DFT results

[PBEsol on r²SCAN geometries] TiN (No. 225), dissolved Sc, chemical potentials bounded by the elemental phases or spontaneous vacancy formation, competing compounds not considered (remark: the same calculation in r2SCAN missed its lab check): equilibrium activation energy of diffusion by Ti vacancies, from its most stable site (Ti-rich) = 6.49 eV, equilibrium activation energy of diffusion by Ti vacancies, from its most stable site (N-rich) = 3.95 eV
[optB86b-vdW on r²SCAN geometries] RuTi (No. 221), dissolved Mg, chemical potentials bounded by the elemental phases or spontaneous vacancy formation, competing compounds not considered (remark: the same calculation in r2SCAN missed its lab check; may not be converged with the cell's size; this route is in doubt): equilibrium activation energy of diffusion by Ti vacancies, from its most stable site (Ru-rich) = 4.83 eV, equilibrium activation energy of diffusion by Ti vacancies, from its most stable site (Ti-rich) = 6.58 eV
[RPBE on r²SCAN geometries] TiSi (No. 62), dissolved Nb, chemical potentials bounded by the elemental phases or spontaneous vacancy formation, competing compounds not considered (remark: the same calculation in r2SCAN missed its lab check): equilibrium activation energy of diffusion by Ti vacancies, from its most stable site (Ti-rich) = 6.66 eV, equilibrium activation energy of diffusion by Ti vacancies, from its most stable site (Si-rich) = 5.18 eV
[PBEsol on r²SCAN geometries] TiB2 (No. 191), dissolved Hf, chemical potentials bounded by the elemental phases or spontaneous vacancy formation, competing compounds not considered (remark: the same calculation in r2SCAN missed its lab check; may not be converged with the cell's size; this route is in doubt): equilibrium activation energy of diffusion by Ti vacancies, from its most stable site (Ti-rich) = 12.28 eV, equilibrium activation energy of diffusion by Ti vacancies, from its most stable site (B-rich) = 8.89 eV
[PBEsol on r²SCAN geometries] TiSi2 (Cmcm), dissolved Co, rich limits set by the pure elements or spontaneous vacancies, ignoring other compounds (remark: the same calculation in r2SCAN missed its lab check; this route is in doubt): equilibrium activation energy of diffusion by Ti vacancies, from its most stable site (Ti-rich) = 10.46 eV, equilibrium activation energy of diffusion by Ti vacancies, from its most stable site (Si-rich) = 5.67 eV
[DFT-r2SCAN] Ti2N (No. 136), dissolved Rh, chemical potentials bounded by the elemental phases or spontaneous vacancy formation, competing compounds not considered (remark: this method missed its lab check): equilibrium activation energy of diffusion by Ti vacancies, from its most stable site (Ti-rich) = 5.62 eV, equilibrium activation energy of diffusion by Ti vacancies, from its most stable site (N-rich) = 3.42 eV